First-principles data

CaAuAl (P4/nmm), (100)-oriented surface, t_film = 10.7 Å by DFT-HSE06 → theoretical band gap 0.00 eV